{"formula": "SrTh3Al8", "sg": "P6/mmm, no. 191", "xc": "DFT (r2SCAN)", "shear modulus [GPa]": 56, "Young's modulus [GPa]": 136}
{"formula": "Ba2Nb2TeO10", "sg": "Pbca, no. 61", "xc": "DFT (r2SCAN)", "shear modulus [GPa]": 45, "Young's modulus [GPa]": 115}
{"formula": "Mg2Be4GaAl3N8", "sg": "P-3m1", "xc": "DFT (r2SCAN)", "shear modulus [GPa]": 140, "Young's modulus [GPa]": 340}
{"formula": "BaMn2Bi2", "sg": "I4/mmm, no. 139", "xc": "r²SCAN+rVV10", "shear modulus [GPa]": 19, "Young's modulus [GPa]": 50}
{"formula": "ZnInSbTe", "sg": "Pmn21, no. 31", "xc": "r²SCAN+rVV10", "shear modulus [GPa]": 23, "Young's modulus [GPa]": 59}
{"formula": "Hg2CdTe2Se", "sg": "Cmc21, no. 36", "xc": "r²SCAN+rVV10", "shear modulus [GPa]": 13, "Young's modulus [GPa]": 35}
{"formula": "Ru2AlGe2", "sg": "I4/mmm", "xc": "DFT (r2SCAN)", "shear modulus [GPa]": 72, "Young's modulus [GPa]": 191}
{"formula": "Ba3PO4N", "sg": "P21/c, no. 14", "xc": "DFT (r2SCAN)", "shear modulus [GPa]": 31, "Young's modulus [GPa]": 81}
{"formula": "CeCoGa", "sg": "C2/m, no. 12", "xc": "DFT (PBEsol)", "shear modulus [GPa]": 48, "Young's modulus [GPa]": 123}
{"formula": "Li14Zn12N13", "sg": "P1, no. 1", "xc": "DFT (r2SCAN)", "shear modulus [GPa]": 91, "Young's modulus [GPa]": 218}
{"formula": "Cd2TeS", "sg": "P3m1", "xc": "r²SCAN+rVV10", "shear modulus [GPa]": 14, "Young's modulus [GPa]": 38}
{"formula": "CaNi3Zn8", "sg": "C2, no. 5", "xc": "DFT (r2SCAN)", "shear modulus [GPa]": 39, "Young's modulus [GPa]": 103}
{"formula": "Ni3Ga2Ge", "sg": "P6/mmm, no. 191", "xc": "DFT (r2SCAN)", "shear modulus [GPa]": 69, "Young's modulus [GPa]": 180}
{"formula": "V2O5", "sg": "P212121, no. 19", "xc": "r²SCAN+U", "shear modulus [GPa]": 33, "Young's modulus [GPa]": 75}
{"formula": "Na4Li3Ba8AgTe8F8", "sg": "Pmm2, no. 25", "xc": "r²SCAN+rVV10", "shear modulus [GPa]": 21, "Young's modulus [GPa]": 54}
{"formula": "SmLuO2I2", "sg": "P4mm, no. 99", "xc": "DFT (r2SCAN)", "shear modulus [GPa]": 19, "Young's modulus [GPa]": 46}
{"formula": "chalcopyrite LiInS2", "sg": "I-42d, no. 122", "xc": "r²SCAN+rVV10", "shear modulus [GPa]": 17, "Young's modulus [GPa]": 46}
{"formula": "CuAl2VN4", "sg": "I-42m", "xc": "r²SCAN+rVV10", "shear modulus [GPa]": 90, "Young's modulus [GPa]": 235}
{"formula": "LaCuOI2", "sg": "P21/m", "xc": "DFT (r2SCAN)", "shear modulus [GPa]": 13, "Young's modulus [GPa]": 31}
{"formula": "Nb4WO13", "sg": "P1, no. 1", "xc": "DFT (r2SCAN)", "shear modulus [GPa]": 82, "Young's modulus [GPa]": 212}
{"formula": "Co12Ir23Zn13", "sg": "P3m1, no. 156", "xc": "DFT (r2SCAN)", "shear modulus [GPa]": 121, "Young's modulus [GPa]": 313}
{"formula": "Zr6O2N5", "sg": "R-3m, no. 166", "xc": "DFT (r2SCAN)", "shear modulus [GPa]": 90, "Young's modulus [GPa]": 222}
{"formula": "Ba6HfO8", "sg": "Fm-3m, no. 225", "xc": "DFT (r2SCAN)", "shear modulus [GPa]": 42, "Young's modulus [GPa]": 107}
{"formula": "Na3MoO5", "sg": "P42/ncm, no. 138", "xc": "r²SCAN+U", "shear modulus [GPa]": 14, "Young's modulus [GPa]": 38}